Computed values

When a Fe-for-Ga substitution in InGaZnO4 [P2/m] (Ga and Zn ordered in rows, charge +1, spin 2, about Cs symmetry, nucleus: Fe with 5 O at 1.81 to 1.98 Å, part of the defect and with the most spin) is calculated with HSE06 (remark: transition-metal guests' couplings missed their lab check; the orbital term is left out, and may be large), the isotropic ⁵⁷Fe hyperfine coupling constant A_iso is -17.0 MHz and the anisotropic ⁵⁷Fe hyperfine coupling constant b (A∥ = a + 2b) is -3.57 MHz.